| Crystal | Theory | Remark | Hole mass (harmonic mean over directions) [m_e] |
|---|---|---|---|
| willemite-II Si₃N₄ | LDA | doubtful | 1.280 |